Simulation summary

Within r²SCAN, the Y-Ni-Ga compound YNi<sub>6</sub>Ga<sub>6</sub> (Immm) is found to have a ħω_p of 3.64 eV, a r.m.s. Fermi speed of 3.42 ×10⁵ m/s, a ρ·λ of 14.9 ×10⁻¹⁶ Ω m², a smallest principal plasma frequency of 2.65 eV, a maximum plasma energy ħω_p of 4.94 eV and a product of resistivity and electron mean free path along the most favourable axis of 9.40 ×10⁻¹⁶ Ω m².
Fe6Al2B (Fm-3m) was studied in r²SCAN, where its iron 3d density of states at the Fermi energy per eV per iron atom equals 1.02, its aluminum 3p density of states at the Fermi energy per eV per aluminum atom equals 0.23 and its boron 2p density of states at the Fermi energy per eV per boron atom equals 0.22.
Within r²SCAN, the Ca-La-Ru compound CaLa<sub>4</sub>Ru<sub>2</sub> (P2<sub>1</sub>/m) is found to have a ρλ figure of merit along the worst transport axis of 56.7 ×10⁻¹⁶ Ω m² and a transport spin polarization of -16 %.
Within r²SCAN, AgPb2TeO6 (R3) is found to have a Te 5s orbital occupancy per atom of 0.8, a centroid of the occupied Te 5s PDOS (E<sub>F</sub> = 0) of -10.11 eV, a Te 5p orbital occupancy per atom of 1.3, a centroid of the occupied Te 5p PDOS (E<sub>F</sub> = 0) of -5.89 eV, an O 2p orbital occupancy per atom of 5.0 and a centroid of the occupied O 2p PDOS (E<sub>F</sub> = 0) of -3.11 eV.
Within r²SCAN, Hf4O (R-3) is found to have an avg. Bader vol. (Hf) of 20.3 Å3 and an avg. Bader vol. (O) of 9.9 Å3.
C6H7IN2S (P-1) was studied in HSE06, where its theoretical bandgap energy equals 2.20 eV.
Within r²SCAN, Ag<sub>2</sub>SbO<sub>4</sub> (P4<sub>1</sub>22) is found to have an energy above the convex hull of 78 meV/atom, a cohesive energy of 3.60 eV atom⁻¹, a density of 6.78 g/cm³ and a ΔH<sub>f</sub> (incl. SOC) of -0.783 eV atom⁻¹.
Within r²SCAN, TbCu2Si2 (I4/mmm) is found to have a perceptual lightness L* of 75, a CIE a* of 6, a b* (CIELAB color) of 0.00 and a C* of 6.
Within r²SCAN, the Ba-La-Mg compound BaLaMg<sub>10</sub> (Pmmm) is found to have a bulk modulus of 33 GPa.
Within r²SCAN+rVV10, the calcium plutonium bromide CaPuBr<sub>4</sub> (C2/m) is found to have a shortest Ca–Br distance of 2.89 Å and a shortest Pu–Br distance of 3.00 Å.
the Ni-Cu-Au compound NiCu<sub>3</sub>Au<sub>4</sub> (Pmmm) was studied in r²SCAN, where its shortest Cu–Au distance equals 2.65 Å and its shortest Ni–Au distance equals 2.66 Å.
Within r²SCAN, Y3PdGa3Ge2 (P-62m) is found to have a wavelength of the reflectance dip of 560 nm and a dip reflectance of 49 %.